DFT results

r²SCAN+rVV10 on r²SCAN geometries run on an extra Li atom in amorphous sp²-bonded BN, charge +1, mean over cells (remark: not checked against measurements; the glass is a bond-switching model) finished: effective migration barrier over 10 Å, measured from the lowest site = 1.40 eV
HSE06 on r²SCAN geometries run on an extra Zn atom in silicon-rich hydrogenated amorphous silicon nitride (SiN:H) with 13% H, charge 0, mean over cells (remark: not checked against measurements; the glass is a bond-switching model) finished: effective migration barrier over 10 Å, measured from the lowest site = 2.26 eV
r²SCAN run on an extra Ca atom in hydrogenated amorphous silicon nitride (SiN:H) with 20% H, charge 0, mean over cells (remark: not checked against measurements; the glass is a bond-switching model; the guest binds to a flaw of the glass in some cells; a lower path may be missing) finished: effective migration barrier over 10 Å, measured from the lowest site = 2.55 eV
DD-PBE0 on r²SCAN geometries run on an extra Al atom in amorphous Si4O5N2, charge +1, mean over cells (remark: not checked against measurements; a learned potential made the glass; a lower path may be missing) finished: effective migration barrier over 10 Å, measured from the lowest site = 3.56 eV
HSE06 on r²SCAN geometries run on calcium interstitial in amorphous Si3N4, total charge 0, sample mean over the set of cells (remark: not checked against measurements; a learned potential made the glass; the guest binds to a flaw of the glass in some cells; an electronic state is unsure; a lower path may be missing) finished: effective migration barrier over 10 Å, measured from the lowest site = 5.11 eV
DD-PBE0 on r²SCAN geometries run on copper interstitial in amorphous AlN, total charge +1, sample mean over the set of cells (remark: not checked against measurements; a learned potential made the glass; a lower path may be missing) finished: effective migration barrier over 10 Å, measured from the lowest site = 2.51 eV
r²SCAN+rVV10 on r²SCAN geometries run on interstitial Ir in a-SiN:H with 20 at.% H, total charge 0, sample mean over the set of cells (remark: not checked against measurements; the glass is a bond-switching model; may be too low, as a lower state was found) finished: effective migration barrier over 10 Å, measured from the lowest site = 3.50 eV
r²SCAN run on copper interstitial in amorphous HfO2, total charge +1, sample mean over the set of cells (remark: not checked against measurements; a learned potential made the glass; a lower path may be missing) finished: effective migration barrier over 10 Å, measured from the lowest site = 2.33 eV